We ran r²SCAN on trigonal In8Mn3Nb (P3m1, #156) (at 10 gigapascals) and found that its electronic density of states near the Fermi level (within about 0.4 eV) is 0.366 states/eV per atom, its spin polarization P close to the Fermi level is -7.03 % and its maximum local spin moment is 4.050 μB.
We ran r²SCAN on Hg6S2SeTe3 (Pmmm) and found that its electronic density of states near the Fermi level (within about 0.4 eV) is 0.421 states/eV per atom.
We ran r2SCAN+rVV10 on tetragonal Ca3Cl2Fe2O4 (I4/mmm, #139) (in the Sr3Fe2O4Cl2 lattice) and found that its electronic density of states near the Fermi level (within about 0.4 eV) is 0.178 states/eV per atom, its spin polarization P close to the Fermi level is -57.85 % and its maximum local spin moment is 3.451 μB.
We ran HSE on Ta2TiSi3C6 (P3m1) (+1% biaxial strain in the (11-20) plane) (remark: doubtful: the average over energy may be far from the value at the Fermi level itself, and can even change the other way) and found that its electronic density of states near the Fermi level (within about 0.4 eV) is 0.251 states/eV per atom.
When Ba3SrTa4Ir4 (I4mm) is calculated with r²SCAN, the electronic density of states near the Fermi level (within about 0.4 eV) is 0.818 states/eV per atom.
When YTiTa2O8 (P2) is calculated with LDA, the electronic density of states near the Fermi level (within about 0.4 eV) is 0.363 states/eV per atom, the spin polarization P close to the Fermi level is 73.89 % and the maximum local spin moment is 0.671 μB.
We ran GGA-PBEsol on orthorhombic LaOTe (Cmce, #64) (+1% (001) biaxial strain) and found that its electronic density of states near the Fermi level (within about 0.4 eV) is 0.228 states/eV per atom, its total energy per atom referenced to zero strain is 1.707 meV atom⁻¹ and its mean biaxial stress (tension positive) is 1.250 GPa.
When AlB2-type tungsten diboride (P6/mmm, #191) is calculated with r²SCAN, the electronic density of states near the Fermi level (within about 0.4 eV) is 0.421 states/eV per atom.
When triclinic CrNi2S4 (P-1, #2) is calculated with r²SCAN (remark: not the ground state), the electronic density of states near the Fermi level (within about 0.4 eV) is 0.478 states/eV per atom and the maximum local spin moment is 2.372 μB.
We ran r2SCAN+rVV10 on trigonal ordered WSe1.6Te0.4 (P3m1, #156) (in the Pt5Se8Te2 lattice) and found that its electronic density of states near the Fermi level (within about 0.4 eV) is 0.763 states/eV per atom.
We ran HSE on CdGd3O (R-3m) and found that its electronic density of states near the Fermi level (within about 0.4 eV) is 0.504 states/eV per atom and its maximum local spin moment is 7.109 μB.
When cubic GeP2 (germanium diphosphide) (Pa-3, #205) is calculated with GGA-PBEsol, the electronic density of states near the Fermi level (within about 0.4 eV) is 0.250 states/eV per atom.